Calculated properties

## Mo in Im-3m, cleavage through a sheet of Bi on Mo sites in the (100) plane, 2.52 Bi per nm² or 1 per 4 primitive cells of the plane, neutral cell, cut between atomic planes 1.58 Å apart
PBEsol on rescaled r²SCAN geometries results
remark: not checked against measurements; may be of another magnetic state
change in work of separation per Bi solute atom vs. the undoped crystal, without surface relaxation: -3.79 eV
maximum traction under rigid separation (estimated at the r2SCAN peak-traction opening): 33.7 GPa
relative change in maximum cleavage stress with respect to the pristine crystal, estimated at the separation where the r²SCAN traction peaks: -20.2 %